DFT results

We ran PET-MAD-S 1.6 (machine-learned potential) on the (100) surface of Cd5S2Se3 (space group Imm2) (8.5 Å film) and found that its surface energy per unit area is 0.4 J/m2.

When the (110) face of Ta-Mn-Fe compound Ta₂MnFe (space group No. 225) (4.3 Å film) is calculated with r²SCAN, the surface energy per unit area is 2.6 J/m2.

When the (110) face of Sr-La compound SrLa₄ (space group No. 139) (7.8 Å film) is calculated with r²SCAN, the surface energy per unit area is 0.6 J/m2.

We ran r²SCAN on the ordered Hg₀.₂Zn₀.₈S₀.₄Te₀.₆ (010) surface (space group No. 8) (8.3 Å film) and found that its surface energy per unit area is 0.2 J/m2.

When the (101̄1) face of Pd-Ag compound Pd₄Ag (space group No. 166) (9.5 Å film) is calculated with EAM (force field), the surface energy per unit area is 1.6 J/m2.

When the (010) face of Ta-Nb compound TaNb₂ (space group No. 65) (13.9 Å film) is calculated with PET-MAD-S 1.6 (machine-learned potential), the surface energy per unit area is 2.4 J/m2.

We ran HSE06 on the (110) face of Ti-Mo-Co compound Ti₄MoCo₃ (space group No. 123) (10.7 Å film) (remark: doubtful: it includes the strain energy of another functional's geometry) and found that its surface energy per unit area is 2.0 J/m2.

When the (112̄0) face of gold indium antimonide (AuInSb) (space group No. 156) (10.1 Å film) is calculated with LDA (remark: doubtful: it includes the strain energy of another functional's geometry), the surface energy per unit area is 0.9 J/m2.

When the (001) face of La-Au compound La₂Au (space group No. 62) (14.1 Å film) is calculated with r²SCAN, the surface energy per unit area is 0.8 J/m2.

We ran PET-MAD-S 1.6 (machine-learned potential) on the (110) face of titanium niobium carbide (TiNb₂C₂) (space group No. 15) (17.8 Å film) and found that its surface energy per unit area is 3.3 J/m2.

When the (001) surface of MgIn8 (space group I4/mmm) (7.3 Å film) is calculated with r²SCAN, the surface energy per unit area is 0.3 J/m2.

We ran PBEsol on the (112̄0) face of manganese nickel fluoride (MnNiF₆) (space group No. 148) (9.9 Å film) and found that its surface energy per unit area is 0.9 J/m2.

We ran HSE06 on the (101) surface of Pd2Au2Al (space group I4/mmm) (8.6 Å film) (remark: doubtful: it includes the strain energy of another functional's geometry) and found that its surface energy per unit area is 1.4 J/m2.

When the (100) face of Mn-Ni compound MnNi₃ (space group No. 139) (3.5 Å film) is calculated with MEAM (force field), the surface energy per unit area is 1.9 J/m2.

When the (112̄0) face of Pd-Au-In-Sn compound Pd₃Au₂In₂Sn (space group No. 160) (6.6 Å film) is calculated with PBEsol, the surface energy per unit area is 1.0 J/m2.

When the (110) face of Sr-Sc-Ni compound SrSc₄Ni₅ (space group No. 123) (9.0 Å film) is calculated with MACE-MPA-0 (machine-learned potential), the surface energy per unit area is 0.9 J/m2.